Calculated properties

CsVOBrCl3 [P1] | TPSS (remark: doubtful: it includes the strain energy of another functional's geometry) | energy of formation -1.5 eV per atom
Sn4TiS4Se6 [P3m1, #156] | optB88-vdW | energy of formation -0.5 eV per atom
LaPdGeC [P4/nmm, #129] | optPBE-vdW | energy of formation -0.4 eV per atom
LiLuNiSn [F-43m] | DFT-HSE06 | energy of formation -0.6 eV per atom
Al5Ga [C2, #5] | PET-OMAD-S (machine-learned potential) | energy of formation 0.2 eV per atom
Ta2W4Nb [R-3m, #166] | DFT-PBEsol | energy of formation -0.1 eV per atom
TaTiC2 [Pmmn, #59] | DFT (LDA) (remark: doubtful: it includes the strain energy of another functional's geometry) | energy of formation -0.8 eV per atom
NiWSe4 [P2/c, #13] | DFT-r2SCAN | energy of formation -0.2 eV per atom